First-principles data

Q: What does GLLB-SC give for HfTiS4 [I-4, no. 82]?
A: The hole mass (harmonic mean over directions) is 2.074 m_e.

Q: What does HSE06 give for PbCu2O3 [Cmmm]?
A: The density of states within about 0.2 eV of the Fermi level is 0.237 states/eV per atom.

Task: estimate the PBEsol+DMFT result for Fe2PdAl2B2 [Cmmm, no. 65] (-2.4% (001) biaxial strain).
Answer: largest lasting moment of a d shell in the paramagnet 0.663 μB, largest instantaneous moment of a d shell 1.766 μB and mass enhancement of the quasiparticles 2.007

Q: What does HSE03 give for Li2SrSe2 [P-3m1, no. 164]?
A: The theoretical band gap is 3.6 eV.

Task: estimate the PBEsol result for InGaBi2 [I-42d, no. 122] (+1.2% (001) biaxial strain).
Answer: volume 35 Å³/atom

Q: What does PBEsol give for MnFe3Ga4 [R3, no. 146]?
A: The energy of formation is -0.1 eV/atom.

Q: What does PBEsol give for RbCo3O6 [C2/m, no. 12] ((010) biaxial strain, ε_∥ = +2%, ε_⊥ = 0)?
A: The net moment is 0.2 μB/atom.

Q: What does PET-OMat-S (machine-learned potential) give for TaIr5 [C2/m, no. 12]?
A: The bulk modulus is 313 GPa.